[r2SCAN] Cl8Cs3KPd2 (space group Fmmm) (remark: doubtful: it includes the strain energy of another functional's geometry): alloy formation enthalpy from the P4/mmm parent compounds Cs2PdCl4 and K2PdCl4 = 6.561 meV atom⁻¹